Computed values

formula & space group & system & observed & method & remark & result \\
\hline
SnGe & #194 & - & - & GGA-PBEsol & doubtful: it relaxed to a cell whose proportions differ from the given one's by over 8% & density of states within about 0.2 eV of the Fermi level 0.529 states/eV per atom; energy relative to the P3m1 structure 62.56 meV/atom \\
bismuth & #51 & started as P2/m & - & GGA-PBEsol & doubtful & density of states within about 0.2 eV of the Fermi level 0.531 states/eV per atom \\
V$_2$Se$_5$ & #139 & at 3 GPa & - & GGA-PBEsol & - & density of states within about 0.2 eV of the Fermi level 0.698 states/eV per atom \\
TiSSe & - & two-dimensional crystal & - & DFT-LDA & - & density of states within about 0.2 eV of the Fermi level 0.273 states/eV per atom; mean in-plane Young's modulus of the sheet 69.46 N/m \\
hcp Al & P63/mmc & - & - & GGA-PBE & - & density of states within about 0.2 eV of the Fermi level 0.428 states/eV per atom; mean Fermi velocity 14.69 10⁵ m/s \\
MoTaS$_2$Se$_2$ & #156 & - & - & PW91 & - & density of states within about 0.2 eV of the Fermi level 0.430 states/eV per atom \\
Na3Pb2 & C2/m & +1.5% shear strain between [001] and [010] & - & DFT-LDA & doubtful & density of states within about 0.2 eV of the Fermi level 0.303 states/eV per atom \\
NbRuBa$_2$O$_6$ & #123 & +3% biaxial strain in the (001) plane & - & GGA-PBE & - & density of states within about 0.2 eV of the Fermi level 0.285 states/eV per atom; spin polarisation near the Fermi level -47.74 %; largest spin moment on one atom 1.027 μB; energy relative to the unstrained cell 23.61 meV/atom; mean in-plane stress, positive in tension 8.916 GPa \\
InTi$_2$N MAX phase & - & at 3 GPa & - & PW91 & - & density of states within about 0.2 eV of the Fermi level 0.537 states/eV per atom \\
WTiS3Se & P3m1 & - & - & PBE+D3(BJ) & doubtful & density of states within about 0.2 eV of the Fermi level 0.189 states/eV per atom \\
Pt$_2$NbSe$_6$ & #164 & +1.8% shear strain between [1-100] and [0001] & - & GFN1-xTB (tight binding) & - & density of states within about 0.2 eV of the Fermi level 1.035 states/eV per atom; energy relative to the unstrained cell -13.98 meV/atom; shear stress -1.035 GPa \\
Fe2SeTe & P4mm & - & - & DFT-LDA & - & density of states within about 0.2 eV of the Fermi level 0.764 states/eV per atom; mean Fermi velocity 2.803 10⁵ m/s; spin polarisation near the Fermi level 11.40 %; largest spin moment on one atom 2.139 μB \\
IrGe & Pnma & - & - & r2SCAN meta-GGA & - & density of states within about 0.2 eV of the Fermi level 0.510 states/eV per atom \\
Li2PbSi & P63/mmc & on the lattice of Mg2PbSi & - & r2SCAN meta-GGA & doubtful & density of states within about 0.2 eV of the Fermi level 0.366 states/eV per atom \\
C15 yttrium dialuminide & - & - & C11 171 GPa & rev-vdW-DF2 & - & density of states within about 0.2 eV of the Fermi level 0.624 states/eV per atom; shear modulus (Hill average) 59.57 GPa; Young's modulus (Hill average) 143.3 GPa; elastic constant C11 173.1 GPa; elastic constant C12 33.88 GPa; elastic constant C44 53.70 GPa \\
BiCuSe$_2$ & #160 & - & - & PBE+D3(BJ) & - & density of states within about 0.2 eV of the Fermi level 0.326 states/eV per atom; mean Fermi velocity 3.192 10⁵ m/s \\
GeTiCSn & #156 & on the lattice of GeSiCSn & - & GGA-PBEsol & doubtful & density of states within about 0.2 eV of the Fermi level 0.361 states/eV per atom \\
B2 CoFe & Pm-3m & -3% uniaxial strain along [110], other dimensions held & unstrained CoFe (ordered CsCl type, Pm-3m): ordered moment 3.05 μB (for Fe, approximate) & GGA-PBEsol & - & density of states within about 0.2 eV of the Fermi level 0.749 states/eV per atom; mean Fermi velocity 3.372 10⁵ m/s; spin polarisation near the Fermi level -63.71 %; largest spin moment on one atom 2.662 μB; energy relative to the unstrained cell 14.37 meV/atom; uniaxial stress, positive in tension -12.71 GPa \\
BiAu$_2$Ag & #216 & on the lattice of AgAu2Sn & - & PBE+D3(BJ) & - & density of states within about 0.2 eV of the Fermi level 0.388 states/eV per atom; mean Fermi velocity 9.967 10⁵ m/s \\
Zr$_3$HfC$_2$N$_2$ & #8 & -4.5% biaxial strain in the (001) plane & - & rSCAN & doubtful: the k-mesh, or the interpolation on it, may be too coarse & density of states within about 0.2 eV of the Fermi level 0.234 states/eV per atom \\
Ag$_3$Ru$_7$ & #187 & - & - & DFT-LDA & - & density of states within about 0.2 eV of the Fermi level 0.661 states/eV per atom \\
Ga$_2$Cd$_3$Ge$_3$C$_2$ & #187 & at 3 GPa & - & MS2 & - & density of states within about 0.2 eV of the Fermi level 0.426 states/eV per atom \\
TiCoSi & P-62m & - & - & DFT-LDA & - & density of states within about 0.2 eV of the Fermi level 0.743 states/eV per atom \\
VNbCN & P3m1 & - & - & PW91 & - & density of states within about 0.2 eV of the Fermi level 0.528 states/eV per atom; mean Fermi velocity 3.437 10⁵ m/s \\